DFT results

formula & space group & case & functional & remark & maximum atomic displacement in the host lattice [angstrom] \\
\hline
rhombohedral ordered Ta$_{0.5}$Nb$_{0.5}$C & R$\bar{3}$m & $\mathrm{C_{i}}^{×}$, 28-atom cell & DFT-PBEsol & - & 0.352 \\
cubic ordered Sc$_{0.25}$Al$_{0.75}$N & Pm$\bar{3}$m & $\mathrm{H_{i}}^{×}$, 32-atom cell & DFT-r2SCAN & - & 0.220 \\
rhombohedral ordered Zr$_{0.5}$Ti$_{0.5}$N & R$\bar{3}$m & $\mathrm{N_{i}}^{×}$, 28-atom cell & DFT-PBE & - & 0.652 \\
rhombohedral BaSrTi$_{2}$O$_{6}$ & R3m & $\mathrm{V_{O}}^{×}$ (6-fold site), 30-atom cell & DFT-PBE & - & 0.304 \\
monoclinic Ga$_{2}$AlN$_{3}$ & Cm & $\mathrm{Al_{i}}^{×}$, 36-atom cell & DFT-PBEsol & - & 1.171 \\
Ca2Ge & Fm-3m & neutral Ca interstitial, 48-atom cell & DFT-r2SCAN & - & 0.175 \\
Ta2N & P-31m & neutral Ta interstitial, 27-atom cell & DFT-PBE & doubtful: the result may have an error that comes from the set-up or the analysis & 1.939 \\
Si5C & I-4m2 & neutral Cu interstitial, 30-atom cell & DFT-PBEsol & - & 1.766 \\
simple cubic Ge & - & $\mathrm{N_{i}}^{×}$, 32-atom cell & DFT-PBE & - & 0.086 \\
trigonal Zr$_{4}$Al$_{2}$CN & P$\bar{3}$m1 & $\mathrm{Al_{i}}^{×}$, 32-atom cell & DFT-PBEsol & - & 1.808 \\
trigonal PbGe$_{7}$ & P3m1 & $\mathrm{Ge_{i}}^{×}$, 32-atom cell & DFT-PBE & doubtful: the result may have an error that comes from the set-up or the analysis & 3.967 \\
rhombohedral Zr$_{3}$Si$_{3}$N$_{8}$ & R3 & $\mathrm{F_{i}}^{×}$, 28-atom cell & DFT-PBEsol & - & 0.516 \\
rhombohedral graphite (C) & R-3m & neutral O interstitial, 32-atom cell & rev-vdW-DF2 & - & 0.184 \\
trigonal In$_{5}$GaP$_{6}$ & P3m1 & $\mathrm{Ga_{i}}^{×}$, 36-atom cell & DFT-PBE & - & 0.098 \\
trigonal CdHgZnS$_{3}$ & P3m1 & $\mathrm{Hg_{i}}^{×}$, under +2% of biaxial strain in the (0001) plane (on the ordered crystal's own axes), 24-atom cell & DFT-PBE & - & 0.818 \\
Co & Fm-3m & neutral N interstitial, 27-atom cell & DFT-r2SCAN & - & 0.103 \\
GaAl4As5 & Cm & neutral H interstitial, 30-atom cell & DFT-PBE & - & 0.494 \\
monoclinic Si$_{4}$N$_{4}$SeO & Cm & $\mathrm{N_{i}}^{×}$, 30-atom cell & DFT-PBEsol & - & 0.463 \\
CuAu-I In$_{0.5}$Al$_{0.5}$As & - & $\mathrm{As_{i}}^{×}$, 32-atom cell & DFT-PBE & - & 1.335 \\
orthorhombic Na$_{2}$AuAs & Cmcm & $\mathrm{V_{Au}}^{×}$, 32-atom cell & DFT-PBE & - & 0.110 \\
trigonal ordered Sn$_{0.2}$Si$_{0.8}$C & P3m1 & $\mathrm{Sn_{i}}^{×}$, 30-atom cell & DFT-PBE & - & 2.005 \\
beta-Si3N4 & P63/m & neutral Si interstitial, 28-atom cell & DFT-PBE & - & 0.274 \\
cubic Al$_{7}$Mo & Pm$\bar{3}$ & $\mathrm{H_{i}}^{×}$, 32-atom cell & DFT-PBEsol & - & 0.210 \\
monoclinic Zr$_{6}$P$_{2}$O & C2/m & $\mathrm{V_{Zr}}^{×}$ (15-fold site), 27-atom cell & DFT-PBEsol & - & 0.102 \\
monoclinic ordered Ge$_{0.5}$Si$_{4.5}$C$_{2}$ & Cm & $\mathrm{C_{Si}}^{×}$ (site 9 of 9), 42-atom cell & DFT-r2SCAN & - & 0.337 \\
trigonal ordered In$_{0.5}$Al$_{0.5}$N & P3m1 & $\mathrm{In_{i}}^{×}$, under +1.6% of biaxial strain in the (0001) plane (on the ordered crystal's own axes), 36-atom cell & DFT-PBEsol & - & 0.727 \\
rhombohedral HfZr$_{2}$TiN$_{4}$ & R3m & $\mathrm{B_{i}}^{×}$, 32-atom cell & DFT-r2SCAN & - & 0.492 \\
tetragonal LiPt$_{6}$Pd & P4/mmm & $\mathrm{B_{i}}^{×}$, 32-atom cell & DFT-PBE & - & 0.135 \\
orthorhombic IrWO$_{5}$ & Amm2 & $\mathrm{Li_{i}}^{×}$, 28-atom cell & DFT-r2SCAN & - & 1.097 \\
WV6N7 & R-3 & neutral N interstitial, 28-atom cell & DFT-r2SCAN & - & 0.589 \\
trigonal TiSnS$_{2}$Se$_{2}$ & P3m1 & $\mathrm{Cu_{i}}^{×}$, 24-atom cell & r²SCAN+D3(BJ) & - & 0.202 \\
orthorhombic Li$_{2}$SrNb$_{2}$O$_{7}$ & Cmcm & $\mathrm{H_{i}}^{×}$, 24-atom cell & DFT-PBE & - & 0.435 \\